Computed values

Sn2Re2S3Te5 (P3m1) was studied in rVV10, where its formation energy from the elements equals 0.02 eV atom⁻¹.

Within r2SCAN+rVV10, Sn4AtI7 (Cm) (on the lattice of Pb4AtI7) is found to have a calculated energy band gap of 1.95 eV.

DyInCu3Au (R3m) was studied in r2SCAN (remark: doubtful), where its density of states within about 0.2 eV of the Fermi energy equals 0.848 states/eV per atom.

Within r2SCAN+rVV10, hexagonal W3NbSe6Te2 (P-6m2, No. 187) (+1.6% uniaxial strain along [1-100]) is found to have a density of states within about 0.4 eV of the Fermi energy of 0.248 states/eV per atom.

monoclinic C7H4BrNS (P21, No. 4) was studied in rVV10 (remark: without LO-TO splitting), where its maximum zone-center phonon frequency (no LO-TO splitting) equals 3169 cm-1.

Within SOGGA11, Ti2TaAl3 (Cmmm) (-3.6% uniaxial strain along [100]) is found to have a density of states within about 0.2 eV of the Fermi energy of 0.712 states/eV per atom, an energy relative to the unstrained structure of 7.265 meV atom⁻¹ and a uniaxial tensile stress (negative in compression) of -3.219 GPa.

Within r2SCAN, AlB2-type WB2 is found to have a density of states within about 0.2 eV of the Fermi energy of 0.440 states/eV per atom, an average v_F of 7.720 10⁵ m/s, a G_VRH of 163.2 GPa, an E_VRH of 421.3 GPa, an elastic stiffness c11 of 646.7 GPa and an elastic stiffness c12 of 150.2 GPa.

Within HSE06, trigonal GaCoKF6 (P312, No. 149) is found to have a total magnetic moment per atom of 0.33 Bohr magnetons per atom.

MgPb2SnS4 (C2/m) was studied in LDA (remark: doubtful: it includes the strain energy of another functional's geometry), where its formation energy from the elements equals -0.80 eV atom⁻¹.

Within r2SCAN+SOC, tetragonal Au2LaSbAs (P4/nmm, No. 129) is found to have a formation energy from the elements of -0.65 eV atom⁻¹.

Within vdW-DF2, monoclinic IrSbTe (P21/c, No. 14) is found to have a density of states within about 0.4 eV of the Fermi energy of 0.086 states/eV per atom.

Within HSE06, tetragonal Ni2ZrSc3 (P4/mmm, No. 123) is found to have a density of states within about 0.2 eV of the Fermi energy of 0.733 states/eV per atom.

Within WC, rhombohedral PbSnAu6Rb2 (R3m, No. 160) (remark: doubtful: it includes the strain energy of another functional's geometry) is found to have a formation energy from the elements of -0.09 eV atom⁻¹.

Within PET-OMat-S (machine-learned potential), monoclinic Ag4Pd2Ti (C2/m, No. 12) (at 20 GPa) is found to have a volume of 14.7 Å³ per atom.

Within PET-OMat-S (machine-learned potential), hexagonal PdCo4Fe (P6/mmm, No. 191) is found to have a frequency of the lowest Γ-point optical mode (negative values denote imaginary frequencies) of 86.20 cm-1.

Within PBEsol, Hf7AlC2N2 (Pmm2) (at 16 GPa) is found to have a volume of 14.0 Å³ per atom.